First-principles data

LDA on r2SCAN+rVV10 geometries run on freestanding HfO2 membrane with (001) faces and 6 cation layers, derived from the polar oIII polymorph (Pca2_1), c as the polar axis, H⁺ adsorbed on the negative surface and O exchanged for N on the positive surface, 1 of each per cell of area 26 Å² (remark: not checked against measurements) finished: surface energy γ (mean of both faces, relative to the crystal and free NH3 and H2O at 0 K) = 2.55 J m⁻², formation energy relative to bulk monoclinic P21/c and gas-phase NH3 and H2O at 0 K = 743.6 meV per cation, ΔE_bulk of the parent phase relative to the m-phase (P21/c) = 48.6 meV per cation
r2SCAN on r2SCAN+rVV10 geometries run on cubic MgO (100) slab model (rock salt, Fm-3m, 8 cation layers, no substrate), 2×2 lateral supercell (A = 35 Å²), top and bottom surfaces each carrying 1 H2O (remark: the same calculation in r2SCAN+rVV10 missed its lab check) finished: surface energy γ (mean of both faces, relative to the crystal and free H2O at 0 K) = 0.83 J m⁻², adsorption energy per H2O relative to the bare film (negative if favorable) = -0.572 eV
r2SCAN+rVV10 run on freestanding Hf0.5Zr0.5O2 membrane with (001) faces and 6 cation layers, derived from the polar oIII polymorph (Pca2_1), P ∥ c, alternating Hf/Zr planes, 3 H2O(ads) per face and 1 H⁺ moved (P+ face → P− face) per 26 Å² (remark: not checked against measurements) finished: surface energy γ (mean of both faces, relative to the crystal and free H2O at 0 K) = -0.58 J m⁻², relative energy ΔE taking the bulk m-phase (P21/c) and isolated H2O at 0 K as zero = -120.1 meV per cation, ΔE_bulk of the parent phase relative to the m-phase (P21/c) = 39.3 meV per cation
r2SCAN on r2SCAN+rVV10 geometries run on freestanding ZrO2 membrane with (111) faces and 5 cation layers, derived from the polar oIII polymorph (Pca2_1), P along c, 1 Cl⁻ added to the P+ surface and 1 H⁺ to the P− surface per 46 Å² (remark: not checked against measurements) finished: surface energy γ (mean of both faces, relative to the crystal and free HCl at 0 K) = 0.90 J m⁻², relative energy ΔE taking the bulk m-phase (P21/c) and isolated HCl at 0 K as zero = 307.8 meV per cation, ΔE_bulk of the parent phase relative to the m-phase (P21/c) = 50.0 meV per cation, reaction energy ΔE per +/− charge pair deposited on the surfaces of the adsorbate-free slab, with HCl as reactant (negative if downhill) = -2.546 eV
PBEsol on r2SCAN+rVV10 geometries run on a free-standing (001) film of 3 cation layers cut from rutile (P42/mnm) TiO2, bare, held to its symmetry (remark: not checked against measurements; keeps its phase only while its symmetry is held) finished: surface energy γ (mean of both faces) = 2.08 J m⁻², absolute difference in E_vac between the top and bottom surfaces = 0.00 eV